DFT (r2SCAN) predicts that an O atom (bonded to 2 In and 1 Zn; 3.70 Å from the defect) at an O vacancy holding one H (charge +1; as H on metal; the missing O was bonded to 3 In; nearest metals In at 2.0 Å, In at 2.1 Å, In at 2.3 Å, Zn at 3.1 Å and In at 3.1 Å) in InGaZnO4 in the amorphous state (remark: not checked against measurements; a learned potential made the glass; without the cell's charged background, about 0.2 eV higher per unit of positive charge; with the core hole its sign may differ) has an initial-state O 1s binding-energy shift (relative to its element's mean in the defect-free film) of -0.49 eV and an initial-state O 1s binding-energy shift (relative to the same atom without the defect) of 0.01 eV.